compound; space group; case; functional; remark; result
Al1 Ga1 N3 Sc1; Imm2; -; PET-OMat-S (machine-learned potential); -; formation energy -1.02 eV per atom
AgZn2InSe4; I-42m; -; AM05; -; volume 25.0 Å³ per atom
TiNb5; Cmmm; at 7.5 GPa; SevenNet-l3i5 (machine-learned potential); -; lowest optical phonon at the zone centre (negative if imaginary) 90.33 cm⁻¹
Fe3 N2; I4/mmm; +1.5% [100] uniaxial strain, lateral dimensions fixed; HSE06; not the ground state; calculated band gap 0.00 eV
Hf1 Si2 V2 Zr1; I4mm; -; PBEsol+DMFT; -; calculated band gap 0.00 eV
Be1 Se1 Te3 Zn3; Amm2; -; PBEsol; -; formation energy -0.44 eV per atom
TiNi2Cu; I-4m2; -; HSE06; -; "density of states within about 0.2 eV of the Fermi level 0.265 states/eV per atom; mean Fermi velocity 5.882 10⁵ m/s"
C1 Hg1 N1 P1; P2_1/m; -; LDA; -; calculated band gap 2.25 eV